Calculated properties

We ran optB86b-vdW on r2SCAN geometries on Os diffusing by the vacancy mechanism in Re [P63/mmc] (substituting for Re, as a complex with a vacant Re site) (remark: the same calculation in r2SCAN missed its lab check on differences between solutes) and found that its activation energy of diffusion with equilibrium vacancies is 5.51 eV and its activation energy of diffusion at a fixed vacancy concentration is 2.17 eV. We ran PBEsol on rescaled r2SCAN geometries on a free-standing (110) slab, 0.22 nm thick, of Ru2Al3 intermetallic [I4/mmm] (1 atom thick, at 300 K, current in the [1-10] direction) (remark: not checked against measurements) and found that its ballistic conductance per width is 3.89 G₀/nm, its ballistic conductance per cross-sectional area is 1.39 ×10¹⁵ S/m², its ratio to the bulk's ballistic conductance per area is 2.68, its ratio to the bulk's conductivity (at the same constant relaxation time) is 2.99 and its share of the ballistic conductance in the better-conducting spin channel is 50 %. We ran DFT-HSE06 on interstitial O near the a-HfO2/a-InGaZn4O7 interface (distance to interface 2 = 0.1 Å, in a-HfO2, CN(O) = 1 at q = +2, CN(Hf) = 2 and CN(In) = 1 at q = -2) (remark: one site in one model; the defect moves or rebonds away from this site; not converged with the cell's size; its depth differs with its charge; this method missed its lab check) and found that its effective correlation energy U (charge -1) is -1.69 eV. When interstitial O near the a-HfO2/a-InGa3Zn2O8 interface (5.9 Å into the amorphous InGa3Zn2O8 from interface 1, bonded to 1 Ga + 1 O + 1 Zn at charge 0, bonded to 3 Ga at charge -2) is calculated with DFT-r2SCAN (remark: one site in one model; shallow levels aren't counted; includes a wider rearrangement of the stack; its depth differs with its charge), the stable charge with the Fermi level at the VBM of amorphous InGa3Zn2O8 is 0.00 e and the stable charge with the Fermi level at the CBM of amorphous InGa3Zn2O8 is -2 e. We ran harmonic transition-state theory on RPBE//rev-vdW-DF2 on AlH2(CH2CHCH2)(ads) → AlH(CH2CHCH2)(ads) + H(ads) on Al-terminated NiAl(100) and found that its log10 of the forward rate constant in s⁻¹ (200 °C) is 8.5, its log10 of the forward rate constant in s⁻¹ (300 °C) is 9.4, its log10 of the forward rate constant in s⁻¹ (400 °C) is 10.0, its log10 of the backward rate constant in s⁻¹ (300 °C, per site at unit coverages) is 9.3 and its log10 of the reaction probability per collision from the gas (300 °C) is 0.0. We ran DFT-r2SCAN on an O atom (bonded to 1 In, 1 Ga and 1 Zn; 3.75 Å from the defect) at interstitial H (charge -1; as H on metal; nearest metals Zn at 1.6 Å, Ga at 1.9 Å, Ga at 3.0 Å, Ga at 3.1 Å and Ga at 3.2 Å) in non-crystalline In–Ga–Zn oxide with [In]:[Ga]:[Zn] = 1:2:1 (remark: such values missed their lab check; a learned potential made the glass; usually not the lowest form at this charge) and found that its quadrupole coupling C_Q of ¹⁷O is 6.11 MHz and its field-gradient asymmetry η is 0.38. When an extra Ni atom in amorphous As2Se3 (charge +1, mean over cells) is calculated with r2SCAN+rVV10 on r2SCAN geometries (remark: the same calculation in r2SCAN missed its lab check; a learned potential made the glass; the guest binds to a flaw of the glass in some cells; a lower path may be missing), the barrier to migrate 10 Å from its lowest site is 0.97 eV. We ran DFT-r2SCAN on an added Cu atom in a-W4N (seeded in the largest open-volume sites and relaxed, site-averaged) (remark: this method missed its lab check; a learned potential made the glass; single hops understate the barrier to diffusion) and found that its barrier of the easiest single hop is 1.59 eV. We ran r2SCAN with HSE06 band edges on a Sn atom occupying a Si lattice site in Si2CN4 [Aea2] (chemical potentials referenced to the elemental phases) (remark: not converged with the cell's size; not checked against measurements) and found that its formation energy with Fermi level in mid gap is 4.09 eV and its most stable charge with Fermi level in mid gap is 0.00 e. When an adlayer of atomic O on Al/Cu-terminated η2-CuAl(001) (axes b < c < a) (1.23 nm² cell) is calculated with r2SCAN+rVV10//rev-vdW-DF2 (remark: not checked against measurements; the surface itself rearranges; at best metastable in rev-vdW-DF2; lies above a mixture of thinner and denser layers in rev-vdW-DF2), the mean formation energy per adsorbate (6.5 per nm², against O2(g)) is -4.01 eV. We ran r2SCAN on HSE06 geometries on S on O's site next to interstitial Cu in monoclinic HfO2 [P21/c] (charge 0, spin 1/2, on the O site with 3 Hf at a mean 2.08 Å, about C1 symmetry, nucleus: Hf with 7 O at 2.08 to 2.28 Å and 1 Cu at 2.65 Å, 2.65 Å from the atom with the most spin) (remark: this charge is never the stable one) and found that its net spin on the atom (in its Voronoi cell) is 0.161 electrons. When the complex formed by a Hf atom occupying a Zr lattice site and a N atom occupying an O lattice site in monoclinic ZrO2 (charge 0, spin 1/2, on the O site with 3 Zr at a mean 2.09 Å, about C1 symmetry, nucleus: Hf with 6 O at 2.04 to 2.24 Å and 1 N at 2.11 Å, part of the defect, 2.11 Å from the atom with the most spin) is calculated with DFT-HSE06 (remark: this charge is never the stable one; the isotropic part lacks core polarization), the isotropic ¹⁷⁷Hf hyperfine coupling a is -23.8 MHz and the axial ¹⁷⁷Hf hyperfine coupling b (A∥ = a + 2b) is -0.86 MHz.